Calculated properties

PBEsol gives Se replacing P in MoP (space group P6̄m2) (5.56% Se doping, -0.8% biaxial strain in the (0001) plane) an electronic density of states near the Fermi level (within about 0.4 eV) of 0.380 states/eV per atom. r²SCAN gives Ni₄Lu₃YSb₄ (space group P4̄3m) a density ρ of 9.076 g/cm^3, an average nearest-neighbour interatomic distance of 2.699 Å, a cell length a of 6.252 Å, a Lu–neighbour distance averaged over the 4 closest atoms of 2.699 Å and an Y–neighbour distance averaged over the 4 closest atoms of 2.731 Å. PBEsol gives AlInGaAs3 (space group P1) an enthalpy of formation of -0.3 eV/atom. PBEsol gives the (010) surface of SiGeO4 (space group Cmmm) (6.2 Å film) (remark: doubtful: it includes the strain energy of another functional's geometry) a specific surface energy of 0.9 J m⁻².